Calculated properties

Crystal	Symmetry	System	Theory	Remark	Result
tetragonal Cr2MnS4	I41/amd	neutral Cr-on-Mn antisite (CrMn), 28-atom simulation cell	SCAN	doubtful	total spin magnetic moment of the cell 42.95 μ_B
rhombohedral ZnNiLa2O6	R-3	neutral Zn monovacancy (VZn), 40-atom simulation cell	PBEsol	-	total spin magnetic moment of the cell 2.001 μ_B; largest single-site spin moment (m_max) 0.126 μ_B
orthorhombic Al2GaAs3	Imm2	neutral As monovacancy (VAs) (next to 2 Al and 2 Ga), 30-atom simulation cell	PBE+D3(BJ)	doubtful	total spin magnetic moment of the cell 0.316 μ_B; largest single-site spin moment (m_max) 0.043 μ_B
cristobalite-type BPO4	I-4	Zn substituting for B, 12.5% Zn	revPBE	-	total spin magnetic moment of the cell 0.999 μ_B; largest single-site spin moment (m_max) 0.120 μ_B
rhombohedral Cd2BeMg2Te5	R3m	As dopant on a Te site (AsTe) (site 2 of 5), 6.67% As doping	HSE06+D3(BJ)	doubtful	total spin magnetic moment of the cell 0.000 μ_B; largest single-site spin moment (m_max) 0.000 μ_B
α-Si3N4	P31c	neutral N monovacancy (VN) (site 4 of 4), 28-atom simulation cell	AM05	-	total spin magnetic moment of the cell 1 μ_B; largest single-site spin moment (m_max) 0.107 μ_B
anhydrite (CaSO4)	Cmcm	Ag substituting for Ca, 1 in 8	r2SCAN	-	total spin magnetic moment of the cell 1 μ_B; largest single-site spin moment (m_max) 0.487 μ_B
hexagonal CuNi	P-6m2	Co dopant on a Cu site (CoCu), 12.5% Co doping	PBEsol	doubtful	total spin magnetic moment of the cell 4.362 μ_B
trigonal GeSi3	P3m1	neutral Si monovacancy (VSi) (site 7 of 9), 36-atom simulation cell	TPSS	doubtful	total spin magnetic moment of the cell 0.375 μ_B; largest single-site spin moment (m_max) 0.027 μ_B
trigonal V2Si3C5	P3m1	neutral C-on-Si antisite (C_{Si}) (site 3 of 3), 40-atom simulation cell	PBE	doubtful	total spin magnetic moment of the cell 1.467 μ_B
rhombohedral Ti3Ag2TeP6O24	R3	neutral Ti interstitial (Ti_{i}), 36-atom simulation cell	PBEsol	-	total spin magnetic moment of the cell 4 μ_B
trigonal Na2BaS2	P-3m1	P dopant on a S site (PS), 1 out of 12	r2SCAN	-	total spin magnetic moment of the cell 1 μ_B; largest single-site spin moment (m_max) 0.328 μ_B